- ScInN2 (space group Pmn21): GGA-PBEsol electron effective mass m* 0.34 mₑ
- BaFeSeO6 (space group P312): r2SCAN+rVV10 (remark: doubtful) electron effective mass m* 4.78 mₑ
- tantalum iridium silicide TaIrSi (space group F-43m): AK13 electron effective mass m* 0.27 mₑ
- magnesium indium tin oxide MgIn2SnO6 (space group P-3m1): r2SCAN+rVV10 electron effective mass m* 0.17 mₑ
- Hf2PtS4Se2 (space group P3m1): r2SCAN+D3(BJ) electron effective mass m* 0.64 mₑ
- InGa2Te2Se (space group Cm): r2SCAN+D3(BJ) electron effective mass m* 0.22 mₑ
- Ga6N5As (space group P31m): GAM electron effective mass m* 0.10 mₑ
- indium gallium aluminum phosphide In3GaAlP5 (space group R3m): OFR2 electron effective mass m* 0.11 mₑ